compound & symmetry & system & functional & result \\
\hline
ordered Hf$_{0.5}$Zr$_{0.5}$O$_2$ & P2$_1$, #4 & point defect $\mathrm{Er_{Zr}}$, ordered alloy & DFT-r2SCAN & minimum Er–O interatomic distance in charge state 0 2.14 Å; off-centre displacement of the Er atom at charge 0 0.03 Å \\
cubic SrTiO$_3$ & - & point defect $\mathrm{Er_{Sr}}$ & DFT-HSE06 & minimum Er–O interatomic distance in charge state +1 2.34 Å; off-centre displacement of the Er atom at charge +1 0.40 Å \\
rhombohedral LaAlO$_3$ & - & point defect $\mathrm{Er_{Al}}$ & DD-RSH-CAM & minimum Er–O interatomic distance in charge state +1 2.11 Å; off-centre displacement of the Er atom at charge +1 0.05 Å; minimum Er–O interatomic distance in charge state 0 2.11 Å; off-centre displacement of the Er atom at charge 0 0.00 Å \\
tetragonal GeO₂ & - & erbium at the germanium position & DFT-HSE06 & minimum Er–O interatomic distance in charge state 0 2.04 Å; off-centre displacement of the Er atom at charge 0 0.31 Å; minimum Er–O interatomic distance in charge state -1 2.11 Å; off-centre displacement of the Er atom at charge -1 0.02 Å \\